DFT results

Task: estimate the r2SCAN meta-GGA result for the neutral Al vacancy (VAl) in NbNi<sub>2</sub>Al [P6<sub>3</sub>/mmc] (32-atom simulation cell, with respect to the elemental phases).
Answer: formation energy 3.35 eV

Q: What does r2SCAN meta-GGA give for vanadium at the Ti position in Ti<sub>3</sub>Pd [Pm-3n] (site fraction 1/24)?
A: The density of states within about 0.4 eV of the Fermi level is 1.202 states/eV per atom.

Task: estimate the HSE06 hybrid DFT result for the (0 1 0) face of SrYAuSe<sub>3</sub> [P2<sub>1</sub>/m] (4.1 Å thin film).
Answer: theoretical smallest direct gap 2.219 eV

Q: What does GGA-PBEsol give for the (0 1 0) face of iridium tetrafluoride [Fdd2] (11.9 Å thin film)?
A: The surface energy is 0.61 J/m2.

Q: What does r2SCAN meta-GGA give for Ti6C2N [P42/mnm]?
A: The lattice constant a is 4.986 Å, the lattice constant c is 9.289 Å, the density is 4.677 g/cm³, the mean distance to the nearest neighbour is 2.090 Å and the shortest distance between two atoms is 2.083 Å.

Task: estimate the r2SCAN+D3(BJ)-ATM result for In at the Si position (InSi) (next to 9 Si, 4 Ti and 1 W) in Ti<sub>3</sub>WSi<sub>8</sub> [C222] (site fraction 1/16).
Answer: substitution energy 1.71 eV

Q: What does r2SCANh give for Pb at the W position (PbW) (site 2 of 2) in monoclinic tungsten trioxide [P2<sub>1</sub>/c] (site fraction 1/8) (remark: doubtful: a hybrid seldom loses a moment, so this one has probably kept a false state from its start)?
A: The theoretical widest gap near the Fermi level is 2.156 eV, the theoretical gap between filled and empty levels is 0.000 eV, the net spin moment of the cell is 0.000 μB and the largest spin moment on one atom is 0.004 μB.
When undoped WO3 (P21/c) is measured, the band gap is 2.75 eV.

Task: estimate the vdW-DF-C09 result for Sr2SeBr2 [R-3m].
Answer: volume 33.2 Å³/atom

Q: What does r2SCAN meta-GGA give for the (0001) surface of NbW2 [P-3m1] (11.0 Å film)?
A: The surface energy is 3.19 J/m2.

Task: estimate the HSE06 hybrid DFT result for the (1 0 0) face of YCo<sub>2</sub>BGe [I4mm] (3.7 Å thin film).
Answer: theoretical band gap 0.00 eV

Q: What does r2SCAN meta-GGA give for the (0 1 0) face of PtCu<sub>2</sub>Al [C2/m] (6.9 Å thin film) (remark: doubtful)?
A: The density of states within about 0.2 eV of the Fermi level is 0.373 states/eV per atom.

Q: What does GGA-PBEsol give for a neutral interstitial H atom (H<sub>i</sub>) in Zr<sub>4</sub>AuSnC<sub>2</sub> [P-6m2] (32-atom simulation cell, with respect to the elemental phases)?
A: The formation energy is 0.12 eV.

Q: What does GGA-PBEsol give for a (111) slab of niobium (t ≈ 11 Å, outermost Nb atoms replaced with W)?
A: The density of states within about 0.2 eV of the Fermi level is 1.249 states/eV per atom.

Q: What does MS0 give for the (1 1 0) face of Ta<sub>3</sub>Cr [P4/mmm] (6.7 Å thin film)?
A: The work function is 4.72 eV.

Q: What does SevenNet-l3i5 (machine-learned potential) give for the (001) surface of Zr5Te4 [I4/m] (3.8 Å film)?
A: The surface energy is 0.88 J/m2.

Q: What does r2SCAN+SOC give for Sb substituting for Cr in V2CrMn [P4/mmm] (1 in 8)?
A: The density of states within about 0.4 eV of the Fermi level is 0.638 states/eV per atom.

Task: estimate the GGA-PBEsol result for a neutral Bi-on-As antisite (BiAs) in Ca<sub>2</sub>BiAs [P4/mmm] (32-atom simulation cell, with respect to the elemental phases) (remark: doubtful).
Answer: formation energy 0.69 eV

Q: What does GGA-PBEsol give for the neutral Hf vacancy (VHf) (3-fold site) in Cr<sub>2</sub>Hf<sub>2</sub>C<sub>3</sub> [R3m] (28-atom supercell) (remark: doubtful)?
A: The density of states within about 0.4 eV of the Fermi level is 0.497 states/eV per atom, the spin polarisation near the Fermi level is -29.45 %, the net spin moment of the cell is 2.711 μB and the largest spin moment on one atom is 1.301 μB.

Task: estimate the TM result for LaZrPd<sub>2</sub>Sb<sub>2</sub> [P-3m1] (remark: doubtful: it includes the strain energy of another functional's geometry).
Answer: formation energy -0.99 eV/atom

Task: estimate the DFT-LDA result for the (1 1 0) face of MgSc<sub>2</sub>Ni [P4/mmm] (6.8 Å thin film).
Answer: density of states within about 0.2 eV of the Fermi level 0.935 states/eV per atom

Q: What does GGA-PBEsol give for the (10-10) face of YNi<sub>2</sub>CuGa<sub>4</sub> [R-3m] (3.5 Å thin film) (remark: doubtful: the cells may differ in a second way, such as a distortion that only some of them made, so their differences needn't come from the stated change)?
A: The surface energy is 1.57 J/m2.

Q: What does OFR2 give for SrNiAl2 [R-3m]?
A: The density of states within about 0.2 eV of the Fermi level is 0.754 states/eV per atom and the mean Fermi velocity is 3.889 10⁵ m/s.

Q: What does GGA-PBEsol give for the (0 0 1) face of NiAu<sub>6</sub>Cu<sub>5</sub> [Immm] (6.0 Å thin film)?
A: The density of states within about 0.2 eV of the Fermi level is 0.463 states/eV per atom.

Task: estimate the HSE06 hybrid DFT result for a neutral In vacancy in InAl2BN4 [P-42m] (32-atom cell).
Answer: theoretical widest gap near the Fermi level 1.147 eV, theoretical gap between filled and empty levels 1.147 eV, net spin moment of the cell 3 μB and largest spin moment on one atom 0.489 μB

Q: What does HSE06 hybrid DFT give for a neutral Ga vacancy (10-fold site) in CaPdGa11 [P-1] (26-atom cell, from the pure elements) (remark: doubtful: it includes the strain energy of another functional's geometry)?
A: The formation energy is -0.16 eV.

Task: estimate the HSE06 hybrid DFT result for P substituting for S in La6SbTe3S2 [C2/m] (1 in 6) (remark: doubtful: it includes the strain energy of another functional's geometry).
Answer: substitution energy 0.67 eV

Q: What does r2SCAN+SOC give for the (0001) surface of Fe [R-3m] (7.7 Å film) (remark: doubtful: it includes the strain energy of another functional's geometry)?
A: The surface energy is 0.93 J/m2.
Experimentally, Fe (phase not stated) has a mean surface energy of 2.1 J/m² (generally measured just below melting point).

Q: What does r2SCAN meta-GGA give for a (100) slab of TiPdNiAu (t ≈ 8 Å, outermost Au atoms replaced with Ag)?
A: The spin polarisation near the Fermi level is 9.26 % and the largest spin moment on one atom is 0.582 μB.

Q: What does GGA-PBEsol give for Ti at the Zr position (TiZr) in Zr<sub>3</sub>Mo<sub>3</sub>N<sub>4</sub> [R32] (site fraction 1/12)?
A: The density of states within about 0.4 eV of the Fermi level is 0.511 states/eV per atom.

Task: estimate the PET-OMat-S (machine-learned potential) result for the neutral Ga vacancy (VGa) (site 3 of 3) in Sr<sub>2</sub>PtPd<sub>3</sub>Ga<sub>4</sub> [P-4m2] (30-atom simulation cell, with respect to the elemental phases).
Answer: formation energy 1.56 eV

Task: estimate the HSE06 hybrid DFT result for the (1 0 0) face of MoPd<sub>2</sub> [Cmcm] (16.4 Å thin film).
Answer: work function 4.98 eV

Task: estimate the r2SCAN+D3(BJ) result for a two-dimensional crystal of Sn<sub>2</sub>TeSe<sub>6</sub> [C2/m] (1 layer thick).
Answer: theoretical smallest direct gap 1.426 eV